First-principles data

At the optB86b-vdW level, a bilayer of GaSe-type Ga2SeTe (Te-Ga-Ga-Se from the bottom) on SnSe2 in AbC BaaB stacking (stacking listed bottom to top, anions in uppercase, layers strained to a common in-plane lattice constant) (remark: not checked against measurements; rough, as the gap is nearly or fully closed; sensitive to the choice of valence shells) shows an energy relative to AbC AccA stacking of 16.58 meV per unit cell and a van der Waals gap (distance between facing atomic planes) of 3.234 Å. According to DFT-LDA, a bilayer of GaSe-type GaInSe2 (Se-Ga-In-Se from the bottom) on ZrSe2 midway between AbC AccA and AbC BaaB stacking (sites lettered from the bottom, anions in capitals, strained to a common lattice) (remark: not checked against measurements) has an energy relative to AbC AccA stacking of 25.82 meV per unit cell, a van der Waals gap (distance between facing atomic planes) of 3.089 Å and a potential step (top vacuum minus bottom vacuum) of -212.2 mV. According to HSE06-D3(BJ) on r2SCAN+rVV10 geometries, a bilayer of GaSe-type Ga2SSe (S-Ga-Ga-Se from the bottom) on HfS2 in AbC BaaB stacking (stacking listed bottom to top, anions in uppercase, layers strained to a common in-plane lattice constant) (remark: not checked against measurements; sensitive to the layer spacing, which this method didn't relax) has an energy relative to AbC AccA stacking of 10.25 meV per unit cell. According to r2SCAN+rVV10, a bilayer of GaSe-type GaInS2 (S-In-Ga-S from the bottom) on ZrS2 in AbC BaaB stacking (stacking listed bottom to top, anions in uppercase, layers strained to a common in-plane lattice constant) (remark: not checked against measurements) has an energy relative to AbC AccA stacking of 12.61 meV per unit cell, a van der Waals gap (distance between facing atomic planes) of 3.115 Å, a potential step (top vacuum minus bottom vacuum) of 396.7 mV, a rigid-layer shear (C) mode frequency of 13.5 cm-1, a layer-breathing mode (LBM) frequency for rigid layers of 32.0 cm-1 and an interlayer electron transfer (bottom to top) of 0.73 ×10¹² cm⁻². According to HSE06-D3(BJ) on r2SCAN+rVV10 geometries, a bilayer of GaSe-type GaInS2 (S-In-Ga-S from the bottom) on SnS2 in AbC BaaB stacking (stacking listed bottom to top, anions in uppercase, layers strained to a common in-plane lattice constant) (remark: not checked against measurements; sensitive to the layer spacing, which this method didn't relax) has an energy relative to AbC AccA stacking of 7.15 meV per unit cell. At the optB86b-vdW level, a bilayer of GaSe-type Ga2SSe (S-Ga-Ga-Se from the bottom) on ZrS2 in AbC CbbC stacking (stacking listed bottom to top, anions in uppercase, layers strained to a common in-plane lattice constant) (remark: not checked against measurements; sensitive to the choice of valence shells) shows an energy relative to AbC AccA stacking of 70.41 meV per unit cell and a van der Waals gap (distance between facing atomic planes) of 3.580 Å.